Computed values

formula; case; theory; remark; stable charge state across the GaN band gap [e]
O on N's site near the interface of Si3N4 on the polar faces of GaN; 1.4 Å into the GaN from interface 1, the Ga face, (0001), of GaN against Si3N4; HISS; "one site in one model; shallow levels aren't counted"; 1